Computed values

Task: estimate the PET-MAD-S 1.6 (machine-learned potential) result for Cu₃Au₅In [Cm, No. 8] (remark: doubtful: the cell and its end members may not have kept one structure).
Answer: enthalpy of mixing ΔH_mix from the C2/m end members Au₈In and Cu₈In -18.09 meV per atom